Calculated properties

Task: estimate the HSE06 on r2SCAN geometries result for interstitial N at the Si core of the basal 90° Shockley partial in SiC (P63mc) (4H polytype, Burgers vector 1/3⟨1-100⟩, line along ⟨11-20⟩, glide plane (0001), core structure: glide set, with the double-period reconstruction, one defect per 12.3 Å of line) (remark: the same calculation in r2SCAN missed its lab check in Si).
Answer: defect–dislocation binding energy at midgap E_F, q = +1 at the core and q = 0 in the bulk, positive for attraction 3.31 eV, segregation energy to the dislocation for charge state +1, sign chosen so that positive means attraction 3.93 eV and segregation energy to the dislocation for charge state -1, sign chosen so that positive means attraction 2.96 eV

Task: estimate the r2SCAN result for H_i at the Ga core of the vacancy-type Frank partial in GaAs (#216) (1/3⟨111⟩ partial dislocation, line along ⟨110⟩, fault in the (111) plane, core configuration of lowest energy found, periodic images of the defect 16.0 Å apart along the line) (remark: this method missed its lab check in Si; includes the potential of a charged line, which depends on the cell).
Answer: dislocation binding energy for a Fermi level 0.09 eV above the valence band maximum, positive if attractive 1.33 eV and dislocation binding energy for a Fermi level 0.85 eV above the valence band maximum, positive if attractive 1.61 eV

Q: What does RPBE on PBEsol geometries give for Mg substituting for Ta at a ⟨100⟩ edge dislocation in Ta (#229) (Burgers vector b = ⟨100⟩, ξ = ⟨011⟩, glide on (011), linear defect density of 1 per 9.3 Å) (remark: the same calculation in r2SCAN missed its lab check)?
A: The defect–dislocation binding energy, positive for attraction is 0.65 eV.

Task: estimate the HSE06 on r2SCAN geometries result for interstitial S at the 90° Shockley partial in Si (Fd-3m) (Burgers vector 1/6⟨112⟩, line along ⟨110⟩, glide plane (111), core structure: glide set, with the single-period reconstruction, one defect per 15.4 Å of line) (remark: the same calculation in r2SCAN missed its lab check).
Answer: dislocation binding energy for a Fermi level 0.1 eV above the valence band maximum, positive if attractive 1.69 eV and dislocation binding energy for a Fermi level 0.98 eV above the valence band maximum, positive if attractive 1.69 eV

Q: What does r2SCAN give for Co_C at the 30° Shockley partial in C (#227) (Burgers vector 1/6⟨112⟩, line along ⟨110⟩, glide plane (111), core structure: glide set, with its core atoms paired along the line, one defect per 10.1 Å of line) (remark: this method missed its lab check in Si)?
A: The dislocation binding energy for a Fermi level 0.07 eV above the valence band maximum, positive if attractive is 1.55 eV and the dislocation binding energy for a Fermi level 4.16 eV above the valence band maximum, positive if attractive is 3.29 eV.

Q: What does r2SCAN give for Al-site Y at a full basal ⟨a⟩ screw dislocation in AlN (#186) (Burgers vector 1/3⟨11-20⟩, line along ⟨11-20⟩, core structure: shuffle set, in the middle of a six-membered ring, one defect per 12.4 Å of line) (remark: this method missed its lab check in Si)?
A: The segregation energy to the dislocation for charge state 0, sign chosen so that positive means attraction is 2.10 eV.

Task: estimate the dielectric-dependent r2SCAN hybrid on r2SCAN geometries result for interstitial fluorine at an a-type threading edge dislocation (TED) in GaN (#186) (Burgers vector 1/3⟨11-20⟩, line along [0001], glide plane (1-100), core structure: 8 ring, one defect per 10.4 Å of line) (remark: the same calculation in r2SCAN missed its lab check in Si; the clean core has a lower form, which was corrected for; the core shifts or is rebuilt, so it depends on the defects' spacing).
Answer: segregation energy to the dislocation for charge state -1, sign chosen so that positive means attraction 3.99 eV

Q: What does r2SCAN give for Zn-site Cu in the core of the 30° Zn-core Shockley partial in ZnS (#216) (Burgers vector 1/6⟨112⟩, line along ⟨110⟩, glide plane (111), core structure: glide set, unreconstructed, one defect per 15.2 Å of line) (remark: this method missed its lab check in Si; includes the potential of a charged line, which depends on the cell)?
A: The segregation energy to the dislocation for charge state -1, sign chosen so that positive means attraction is 1.07 eV.

Task: estimate the r2SCAN result for Sb substituting for Al at the core of the Sb-core 30° Shockley partial of AlSb (#216) (Burgers vector 1/6⟨112⟩, line along ⟨110⟩, glide plane (111), core structure: glide set, with its core atoms paired along the line, one defect per 17.5 Å of line) (remark: this method missed its lab check in Si).
Answer: segregation energy to the dislocation for charge state 0, sign chosen so that positive means attraction 0.81 eV

Task: estimate the r2SCAN result for interstitial Ge at the Lomer edge dislocation in Ge (Fd-3m) (Burgers vector 1/2⟨110⟩, line along ⟨110⟩, glide plane (001), core structure: 5/7 ring, one defect per 16.1 Å of line) (remark: this method missed its lab check in Si; the crystal between the cell's cores is strongly sheared).
Answer: segregation energy to the dislocation for charge state 0, sign chosen so that positive means attraction 2.23 eV

Q: What does dielectric-dependent r2SCAN hybrid on r2SCAN geometries give for N on O's site at the threading edge (a-type) dislocation in ZnO (P63mc) (Burgers vector 1/3⟨11-20⟩, line along [0001], glide plane (1-100), core structure: 8 ring, one defect per 10.4 Å of line) (remark: the same calculation in r2SCAN missed its lab check in Si)?
A: The defect–dislocation binding energy at midgap E_F, q = -1 at the core and q = 0 in the bulk, positive for attraction is 0.56 eV.

Task: estimate the HSE06 on r2SCAN geometries result for B on Al's site at the Al core of the perfect 60° dislocation in AlAs (F-43m) (Burgers vector 1/2⟨110⟩, line along ⟨110⟩, glide plane (111), core structure: glide set, with a 5/7 ring and a single period, one defect per 16.1 Å of line) (remark: the same calculation in r2SCAN missed its lab check in Si).
Answer: dislocation binding energy for a Fermi level 0.43 eV above the valence band maximum, positive if attractive 0.91 eV and dislocation binding energy for a Fermi level 1.48 eV above the valence band maximum, positive if attractive 0.99 eV

Q: What does r2SCAN on RPBE geometries give for tantalum replacing nickel at the pure edge (1/2)⟨110⟩ dislocation in Ni (#225) (b = 1/2⟨110⟩, line direction ⟨112⟩, slip plane (111), defect spacing of 8.7 Å along the line) (remark: this method missed its lab check)?
A: The defect–dislocation binding energy, positive for attraction is 0.59 eV.

Q: What does dielectric-dependent r2SCAN hybrid on r2SCAN geometries give for Mg on In's site at the In core of the 30° Shockley partial in InP (F-43m) (Burgers vector 1/6⟨112⟩, line along ⟨110⟩, glide plane (111), core structure: glide set, with its core atoms paired along the line, one defect per 16.7 Å of line) (remark: the same calculation in r2SCAN missed its lab check in Si; includes the potential of a charged line, which depends on the cell)?
A: The E_bind to the dislocation, positive when bound, E_F at 65% of E_g from the valence band maximum, q_core = +1 and q_bulk = -1 is 0.37 eV.